Simulation summary

| crystal | symmetry | case | functional | remark | result |
|---|---|---|---|---|---|
| Nb4Li3NaO12 | Im-3m, No. 229 | - | LDA | doubtful: it includes the strain energy of another functional's geometry | energy of formation -2.8 eV/atom |
| VMo2Nb3C2N4 | Cm, No. 8 | - | HSE06 | - | density of states within about 0.4 eV of the Fermi level 0.257 states/eV per atom |
| TaY2N3O | Immm, No. 71 | using the La2TaN3O cell parameters | PBEsol | doubtful | mean electron mass 0.23 m_e |
| Na2UO3 | C2/m | - | PBEsol | without LO-TO splitting | top optical phonon 509 cm-1 |